Calculated properties

Calculations on Cl on O's site next to a vacancy of O in monoclinic ZrO2 (P21/c) (charge 0, spin 1/2, on the O site with 3 Zr at a mean 2.09 Å and the O site with 3 Zr at a mean 2.09 Å, about C1 symmetry, nucleus: Zr with 7 O at 2.07 to 2.27 Å, 3.09 Å from the atom with the most spin) with DD-PBE0 on HSE06 geometries (remark: hardly checked against measurements for such a metal; much of the isotropic part may be the PAW potential's error; the isotropic part is numerically unsure by about 3 MHz; the orbital term is left out, and may be large; the isotropic part lacks core polarization) yield a ⁹¹Zr Fermi contact term A_iso of 32.6 MHz.